Calculations on the reaction Zr(HCOO)2* + HCOOH(g) → Zr(HCOO)3* + H* (on O) at a top Zr atom (originally bonded to 6 O) on ZrO2(-111) (monoclinic phase, bare surface) (1.33 nm² supercell) with RPBE//r2SCAN+rVV10 (remark: not checked against measurements; a state may be metastable) yield a ligand-uptake reaction energy of -0.58 eV.